Formula & System & Functional & Remark & Result \\
\hline
reaction cyclo[C(CH2CH3)(Si)CHCHCHCH]* → (EtCp)* + Si* on Si-terminated IrSi(011) (axes b < a < c) & - & r²SCAN+rVV10//rev-vdW-DF2 & the same calculation in rev-vdW-DF2 missed its lab check & reaction barrier measured from the adsorbed reactant 0.47 eV \\
atomic O adsorbed on bare Cu(110) & coverage 0.93 per nm² & r²SCAN+rVV10 & - & shortest bond from adsorbate O to surface Cu 2.01 Å \\
ordinary C–C bond in the vicinity of the interface of SiO2 with the polar surfaces of 4H-SiC (model 4) & 1.1 Å into the 4H-SiC from interface 1, the Si face, (0001), of 4H-SiC against SiO2, total charge 0, reaction: C-C + HCl → C-Cl + H-C & RPBE & one path at one site in one model; the end is hardly a minimum; not checked against measurements & reverse activation energy 0.00 eV; reaction energy (negative = exothermic) 4.36 eV \\
polar orthorhombic (Pca21) ZrO2 with Ce on 12.5% of the cation sites, with the dopants clustered on neighbouring sites & stress-free, Zr28Ce4O64 cell & r²SCAN & not checked against measurements & Hill-averaged bulk modulus 200 GPa; G_VRH 96 GPa \\